We ran HSE06 (relaxed in HSE06) on nitrogen incorporated in place of oxygen in a low-density amorphous InGaZnO4 network (mass density 5.53 g/cm³) (at an O site originally bonded to Zn at 1.96 Å, In at 2.05 Å, In at 2.07 Å) (remark: a learned potential made the glass; not checked against measurements, and a related check on crystals missed; one site in one model) and found that its (0/1-) CTL below the CBM is 0.60 eV and its (0/1-) CTL above the VBM is 1.81 eV.
When HfCl4 adsorbed on a full inhibitor layer of aniline (bound by aniline → C6H6N* + H*; 1.4 per nm²), less one molecule per cell, on dried amorphous SiO2, with strained, exposed Si and 1.4 free OH per nm² (1.45 nm² cell) is calculated with r²SCAN+rVV10 (remark: not checked against measurements; one patch of a glass that a learned potential made; the slab has a lower form), the energy change on adsorption of the intact molecule (negative if bound) is -1.45 eV.
When the gas-phase reaction GaCl2(OtBu) → GaCl2 + OtBu is calculated with a collision-limit estimate on ωB97M-V//PBE0-D3(BJ) (remark: not checked against measurements), the upper bound on log10(k∞/s⁻¹) at 200 °C is -20.1, the upper bound on log10(k∞/s⁻¹) at 300 °C is -13.2 and the upper bound on log10(k∞/s⁻¹) at 400 °C is -8.3.
We ran PBEsol on HSE06 geometries on a Pt_{Si}-H_{i} pair in silicon (charge 0, spin 1/2, about Cs symmetry, nucleus: Pt with 1 H at 1.62 Å and 4 Si at 2.37 to 2.38 Å, part of the defect and with the most spin) (remark: transition-metal guests' couplings missed their lab check; much of the isotropic part may be the PAW potential's error; the orbital term is left out, and may be large) and found that its isotropic hfcc for ¹⁹⁵Pt is -88.5 MHz.
When a pair of neutral Fe and La atoms in vacuum (lowest electronic state found, spin-unrestricted) is calculated with scalar-relativistic r²SCAN, the expectation value of the S² operator with the atoms 0.7 Å apart is 0.76, the expectation value of the S² operator with the atoms 0.8 Å apart is 0.76, the expectation value of the S² operator with the atoms 0.9 Å apart is 0.76, the expectation value of the S² operator with the atoms 1 Å apart is 0.76, the expectation value of the S² operator with the atoms 1.1 Å apart is 0.75 and the expectation value of the S² operator with the atoms 1.2 Å apart is 0.75.
When the reaction N-H* + Hf(MeCp)2Me(OMe) → N-Hf(MeCp)2(OMe)* + CH4 (Hf(MeCp)2Me(OMe) = methoxo(methyl)bis(methylcyclopentadienyl)hafnium) at a full inhibitor layer of butanal (bound by butanal → C4H8O*; 0.9 per nm²) on a-Si3N4 with an areal density of 4.3 per nm² for NH2 and 4.3 per nm² for NH (1.16 nm² cell, gas at 10 Pa) is calculated with transition-state theory on optB88-vdW//r²SCAN+rVV10 (remark: not checked against measurements; its edge-sharing tetrahedra may be unusually reactive; one patch of a glass that a learned potential made; the slab has a lower form; with estimated vibrations), the log₁₀ of the net reaction rate per surface site (s⁻¹) at 150 °C, side reactions ignored is -1.4, the log₁₀ of the net reaction rate per surface site (s⁻¹) at 250 °C, side reactions ignored is -1.3 and the log₁₀ of the net reaction rate per surface site (s⁻¹) at 350 °C, side reactions ignored is -1.7.
When a vacancy of O next to a vacancy of O in monoclinic HfO2 (P21/c) (charge -3, spin 1/2, on the O site with 4 Hf at a mean 2.20 Å and the O site with 4 Hf at a mean 2.20 Å, about Ci symmetry, nucleus: O with 3 Hf at 2.03 to 2.15 Å, 3.58 Å from the atom with the most spin, mean of 2 alike) is calculated with PBEsol on HSE06 geometries, the ¹⁷O A_iso is -2.36 MHz, the A_dip(¹⁷O) (A∥ = A_iso + 2A_dip) is -0.42 MHz, the C_Q(¹⁷O) is -0.61 MHz and the spin density integrated over the atom's Voronoi cell is 0.010 electrons.
When HCHO adsorbed on Ru(0001) is calculated with optB88-vdW//rev-vdW-DF2 (remark: the same calculation in rev-vdW-DF2 missed its lab check), the E_ads (negative if bound) is -1.36 eV and the E_form (ref. CH4(g), H2O(g), H2(g)) is 0.90 eV.
We ran optB88-vdW//rev-vdW-DF2 on CH2OH* → HCHO* + H* on Mo(321) (remark: the same calculation in rev-vdW-DF2 missed its lab check) and found that its barrier height from the adsorbed reactant to the transition state is 0.61 eV.
When an ordered monolayer of the carboxylic acid C7H6O2 (R-COOH → RCOO* + ½ H2, R = phenyl) on bare TiN(100) is calculated with BEEF-vdW on rev-vdW-DF2 geometries (remark: not checked against measurements; a small difference, which magnifies errors), the reaction energy ΔE_r per molecule inserted into the monolayer (from 3.20 to 3.74 molecules/nm², negative if downhill) is -2.7 eV and the reaction energy ΔE_r per molecule inserted into the monolayer (from 3.74 to 4.48 molecules/nm², negative if downhill) is -2.1 eV.
We ran rev-vdW-DF2 on atomic O on Ir(211) and found that its shortest interfacial O–Ir bond, adsorbate O to surface Ir is 1.92 Å.
We ran r²SCAN+rVV10 on the reaction Si-H + NH3 → Si-NH2 + H2 of one molecule with one Si-H bond in amorphous silicon nitride with 20 at.% incorporated H (SiN:H, simulated as Si44N62H26) (at one 1.48 Å bond picked for a low transition state, with the attacked Si bonded to H at 1.48, N at 1.72, N at 1.73 and N at 1.75 Å, and the leaving H to 1 Si, at the transition state) (remark: the glass is a bond-switching model; the highest of 2 saddles) and found that its distance of the departing hydrogen atom from the attacked silicon atom is 1.96 Å, its Si(attacked)–N(molecule) distance is 1.88 Å, its distance between the attacking molecule's nitrogen and the transferring hydrogen is 1.02 Å and its interatomic distance from the departing H to the transferring H is 2.05 Å.
When the point defect Ni_{Si} in 4H-silicon carbide (4H polytype, hexagonal (h) Si site, charge -1, 3 unpaired electrons) is calculated with PBEsol (partly with r²SCAN force constants) + T-matrix (remark: not checked against measurements; the defect's scattering is probably a little low; a weak resonance can come from the cell's size; leaves out scattering by the defect's spin or reorientation; from a small supercell, whose images affect the defect strongly), the ν_res for phonon scattering is 5.6 THz.
We ran r²SCAN+rVV10//rev-vdW-DF2 on the CH3NC(CH3)NCH2* → CH2NC(CH3)NCH2* + H* step on the Ni-terminated δ-Ni2Si(100) slab (axes b < a < c) (remark: the same calculation in rev-vdW-DF2 missed its lab check) and found that its barrier height from the adsorbed reactant to the transition state is 1.11 eV and its energy of the activated complex relative to the reactant in the gas phase is -2.00 eV.
When the reaction HF(g) → HF(surface, split or whole) on fluorinated α-Al2O3(0001) with 15.3 μ-F per nm², after adsorbing 2.9 HF/nm² (1.37 nm² cell) is calculated with rev-vdW-DF2//r²SCAN+rVV10 (remark: not checked against measurements; a rebuilt layer, which a real surface needn't reach), the mean ΔE_rxn from zero up to this coverage is -0.56 eV and the mean energy change of the reaction on going from 1.5 nm⁻² to this coverage is -0.62 eV.
We ran CCSD(T)//ωB97X-D3(BJ) on the gas-phase dissociative electron attachment e⁻ + SeCl(NMe2) → SeCl⁻ + NMe2 (remark: not checked against measurements) and found that its thermochemical threshold at 0 K is -0.04 eV.
When the reaction Co(tmeda)* → Co* + tmeda* on Co(0001) (tmeda: tetramethylethylenediamine) is calculated with r²SCAN+rVV10//rev-vdW-DF2 (remark: the same calculation in rev-vdW-DF2 missed its lab check), the barrier height from the adsorbed reactant to the transition state is 1.62 eV.
When lone molybdenum atom on a free-standing one-layer 1H-WS2 membrane with a top-side S vacancy dimer is calculated with rev-vdW-DF2 on r²SCAN+rVV10 geometries (remark: the same calculation in r2SCAN+rVV10 missed its lab check), the E_ads at the most favorable site, referenced to the isolated atom, positive for binding is 4.57 eV, the ΔE_TS for atom permeation, referenced to the gas-phase atom is -0.57 eV, the energy of the most strongly bound site measured from the adatom state on the pristine sheet is -3.59 eV and the energy at the through-sheet saddle point with respect to an adatom on the defect-free sheet is 0.40 eV.